Calculated properties

When the (110) surface of Pd₂GeSi (P4/mmm) (slab thickness = 8.6 Å) is calculated with PBE, the surface energy is 0.58 J m⁻².

When the (11-20) surface of TiSiC₂ (P3m1) (slab thickness = 9.7 Å) is calculated with RPBE (remark: doubtful: it includes the strain energy of another functional's geometry), the surface energy is 1.63 J m⁻².

We ran PBE on the (010) surface of TiNbGe₄ (Amm2) (slab thickness = 7.4 Å) and found that its surface energy is 1.28 J m⁻².

When the (11-20) surface of In2GaTe2Se (P3m1) (4.2 Å film) is calculated with PBEsol, the surface energy is 0.25 J m⁻².

When the (110) surface of fluorite-type NiSi₂ (slab thickness = 7.7 Å) is calculated with revPBE (remark: doubtful: it includes the strain energy of another functional's geometry), the surface energy is 1.05 J m⁻².

When the (101) surface of AlIn (P4/mmm) (slab thickness = 7.7 Å) is calculated with LDA (remark: doubtful: it includes the strain energy of another functional's geometry), the surface energy is 0.58 J m⁻².

When the (111) surface of Cu3Ni (Pm-3m) (6.1 Å film) is calculated with WC (remark: doubtful: it includes the strain energy of another functional's geometry), the surface energy is 1.80 J m⁻².

We ran PET-OMat-S (machine-learned potential) on the (11-20) surface of CuPt-ordered Ga₂PAs (slab thickness = 8.0 Å) and found that its surface energy is 0.61 J m⁻².